First-principles data

tetragonal AgTlS₂ (I4̄2d) was studied in HSE06, where its computed band-gap energy equals 0.38 eV. As measured, AgTlS2 (phase not stated) has a band gap of 1.1 eV.
Within DD-r²SCANH with spin-orbit coupling, cubic Sn₅Ag₃P₆ (I4̄3m) is found to have a computed band-gap energy of 1.00 eV.
monoclinic Cu₂AgNaO₄ (C2/m) was studied in HSE06, where its computed band-gap energy equals 1.17 eV.
Within OFR2, VCr (Fd-3m) is found to have a computed band-gap energy of 0.00 eV.
Within HSE06, monoclinic InPt₂SbSe₂ (P2₁) is found to have a computed band-gap energy of 0.00 eV.
Within HSE06, Gd2Ge2O7 (P1) is found to have a computed band-gap energy of 5.21 eV.
Within DD-r²SCANH with spin-orbit coupling, monoclinic ZnSiSe₃ (Cm) is found to have a computed band-gap energy of 1.68 eV.
hexagonal TcMo₂VU₈ (P6mm) was studied in r²SCAN+rVV10, where its computed band-gap energy equals 0.00 eV.